DFT results

formula, space group, system, theory, remark, result
In3Au2, -, "film, in (0001) orientation,, about 13 Å thick, with palladium in place of the outermost indium", PBEsol, -, D(E) averaged from about 0.2 eV below to about 0.2 eV above EF 0.355 states/eV per atom
In2PSb, "P21/m, No. 11", -, r2SCAN, -, D(E) averaged from about 0.2 eV below to about 0.2 eV above EF 0.372 states/eV per atom
Co2NbMg, "Fm-3m, No. 225", "(110) surface plane, film thickness 4.2 Å", PBEsol, -, D(E) averaged from about 0.2 eV below to about 0.2 eV above EF 0.943 states/eV per atom; largest on-site spin moment 0.000 μ_B
MgZr3N4, I4/mmm, "(100) surface, 4.5 Å film", r2SCAN, doubtful, D(E) averaged from about 0.2 eV below to about 0.2 eV above EF 0.356 states/eV per atom
AuPd3Mg4, "R-3m, No. 166", -, PBEsol, -, D(E) averaged from about 0.2 eV below to about 0.2 eV above EF 0.339 states/eV per atom
Cu2ScMg, "P63/mmc, No. 194", "(10-10) surface plane, film thickness 3.8 Å", MS-B86bl, -, D(E) averaged from about 0.2 eV below to about 0.2 eV above EF 0.697 states/eV per atom
Sb3Te2, "R-3m, No. 166", "(10-11) surface plane, film thickness 10.9 Å", HSE06, -, D(E) averaged from about 0.2 eV below to about 0.2 eV above EF 0.198 states/eV per atom
MgZn2Al2, I4/mmm, "(100) surface, 9.7 Å film", HSE06, doubtful, D(E) averaged from about 0.2 eV below to about 0.2 eV above EF 0.315 states/eV per atom
Pd8MnV2, -, "film, in (100) orientation,, slab thickness of about 13 Å, indexed in the ordered cell, Pd atoms nearest the surface replaced with Ni", PBEsol, "doubtful: the cells may be in different spin or electronic states, so their differences needn't come from the stated change", D(E) averaged from about 0.2 eV below to about 0.2 eV above EF 0.953 states/eV per atom; spin polarization near the Fermi level -43.74 %
GaRh5Y6, "Immm, No. 71", "(001) surface plane, film thickness 7.2 Å", r2SCAN+rVV10, -, D(E) averaged from about 0.2 eV below to about 0.2 eV above EF 0.668 states/eV per atom
Zn3NiZr2, -, "film, in (10-10) orientation,, slab thickness of about 9 Å, indexed in the ordered cell, Zn atoms nearest the surface replaced with Ag", HSE06, -, D(E) averaged from about 0.2 eV below to about 0.2 eV above EF 0.479 states/eV per atom; spin polarization near the Fermi level 1.96 %; largest on-site spin moment 0.808 μ_B
Ti4Nb4Ir, I4/mmm, -, vdW-DF2, -, D(E) averaged from about 0.2 eV below to about 0.2 eV above EF 1.506 states/eV per atom
PdNi6, R-3m, "(11-20) surface, 5.0 Å film", PBEsol, -, D(E) averaged from about 0.2 eV below to about 0.2 eV above EF 1.962 states/eV per atom; spin polarization near the Fermi level -82.58 %; largest on-site spin moment 0.848 μ_B
dimolybdenum carbide (Mo2C), "Pnnm, No. 58", -, r2SCAN+D3(BJ)-ATM, -, D(E) averaged from about 0.2 eV below to about 0.2 eV above EF 0.541 states/eV per atom
Sc3Pd2Ni, P-3m1, "(10-10) surface, 11.8 Å film", PBEsol, -, D(E) averaged from about 0.2 eV below to about 0.2 eV above EF 0.725 states/eV per atom
Ni2RhTe6, "P-31m, No. 162", "(10-10) surface plane, film thickness 11.6 Å", r2SCAN+rVV10, -, D(E) averaged from about 0.2 eV below to about 0.2 eV above EF 0.513 states/eV per atom